Simulation summary

formula & space group & method & result \\
\hline
KBaUS$_4$ & I4mm & r²SCAN+rVV10 & conduction-band effective mass parallel to the ab plane 3.2 mₑ; effective mass of electrons along the crystallographic c axis 34 mₑ \\
CaMn4Se8 & R-3m & r2SCAN meta-GGA & net spin moment 1.08 μB/atom \\
Sc$_4$Ru$_3$Sn & R$\bar{3}$m & r2SCAN meta-GGA & Re(ε) at 633 nm -0.63; absorptive part ε$_2$ of the complex permittivity for 633 nm light 14 \\
LaRh$_2$Pt & R$\bar{3}$m & r2SCAN meta-GGA & La 5d PDOS at E$_F$ (states/eV/La atom) 0.19; La 4f PDOS at E$_F$ (states/eV/La atom) 0.039; Rh 4d PDOS at E$_F$ (states/eV/Rh atom) 0.60; Pt 5d PDOS at E$_F$ (states/eV/Pt atom) 0.29 \\